DFT results

HSE06 predicts that ErAgTe2 (P-421m, tetragonal) has a ρ of 7.53 g/cm3 and an energy relative to competing phases of -8 meV/atom. As measured, ErAgTe2 (P-421m) has a density of 7.6 g/cm³ (tetragonal, AgGdTe2 type, single crystal, X-ray).